{"compound": "Os-Al compound OsAl", "space_group": "Pm-3m", "system": "sodium substituting for osmium, element-rich limits at μ_i = μ_i(pure element) or where a vacancy formation energy reaches zero, other compounds neglected", "method": "optB86b-vdW on r2SCAN geometries", "remark": "not checked against measurements", "solution energy of Na under Os-rich conditions, relative to bulk Na [eV]": 2.18, "solution energy of Na under Al-rich conditions, relative to bulk Na [eV]": 1.45}
{"compound": "amorphous phase of SnO2", "system": "reaction Sn-O + CH3OH → Sn-OCH3 + H-O of one molecule with one Sn-O bond, in the cleavage product of an individual 1.92 Å Sn–O bond chosen for a low-lying transition state, target Sn bearing 6 O, departing O shared by 2 Sn, bridging angle 140°", "method": "r2SCAN+rVV10", "remark": "a learned potential made the glass; other bonds change too; the attacked bond doesn't fully break", "attacked-Sn Bader charge [e]": 2.57, "Bader charge of the leaving oxygen [e]": -1.30, "QTAIM charge of the molecule's O atom [e]": -1.19, "atoms-in-molecules (AIM) net charge of the transferred hydrogen [e]": 0.66}